4H-CSi in P63mc, no. 186, Ag_Si, 4H polytype, charge -1, spin 1, on the hexagonal site of Si, about C3v symmetry, nucleus: C with 4 Si at 1.88 to 1.89 Å, 2.91 Å from the atom with the most spin, mean of 3 alike; DD-PBE0 on HSE06 geometries; isotropic ¹³C hyperfine coupling a: 3.47 MHz; axial ¹³C hyperfine coupling b (A∥ = a + 2b): 1.12 MHz; net spin on the atom (in its Voronoi cell): 0.019 electrons
diamond (C), Mo_C, charge +1, spin 1/2, about C2v symmetry, nucleus: C with 4 C at 1.50 to 1.56 Å, 2.57 Å from the atom with the most spin, mean of 4 alike; DD-PBE0 on HSE06 geometries; isotropic ¹³C hyperfine coupling a: 28.8 MHz; axial ¹³C hyperfine coupling b (A∥ = a + 2b): 2.49 MHz; net spin on the atom (in its Voronoi cell): 0.018 electrons